Calculated properties

formula	symmetry	method	result
perovskite NaSbO$_{3}$	-	r2SCAN	mean Bader atomic volume of sodium 7.5 Å3; mean Bader atomic volume of antimony 8.7 Å3; mean Bader atomic volume of oxygen 13.4 Å3
Y$_{4}$Mg$_{7}$Si$_{6}$	#12	r2SCAN	mean Bader atomic volume of yttrium 17.3 Å3; mean Bader atomic volume of magnesium 6.9 Å3; mean Bader atomic volume of silicon 40.8 Å3
Sr$_{2}$Ni$_{3}$PdAs$_{4}$	#115	r2SCAN	mean Bader atomic volume of strontium 17.1 Å3; mean Bader atomic volume of nickel 14.0 Å3; mean Bader atomic volume of palladium 18.9 Å3; mean Bader atomic volume of arsenic 20.8 Å3
Ag$_{2}$MoO$_{5}$	#15	r2SCAN	mean Bader atomic volume of silver 17.4 Å3; mean Bader atomic volume of molybdenum 11.2 Å3; mean Bader atomic volume of oxygen 15.4 Å3
C14H19BF2O3	P-1	r2SCAN+rVV10	mean Bader atomic volume of carbon 7.8 Å3; mean Bader atomic volume of hydrogen 6.7 Å3; mean Bader atomic volume of boron 1.1 Å3; mean Bader atomic volume of oxygen 14.2 Å3; mean Bader atomic volume of fluorine 15.6 Å3
Ni5Rh2Zn	Fmmm	r2SCAN	mean Bader atomic volume of nickel 10.9 Å3; mean Bader atomic volume of rhodium 14.4 Å3; mean Bader atomic volume of zinc 10.7 Å3
LiPbBrCl$_{2}$	#63	r2SCAN+rVV10	mean Bader atomic volume of lithium 3.9 Å3; mean Bader atomic volume of lead 23.9 Å3; mean Bader atomic volume of bromine 37.3 Å3; mean Bader atomic volume of chlorine 30.8 Å3
Ag$_{3}$CrF$_{7}$	#65	r2SCAN+U	mean Bader atomic volume of silver 17.9 Å3; mean Bader atomic volume of chromium 7.4 Å3; mean Bader atomic volume of fluorine 13.2 Å3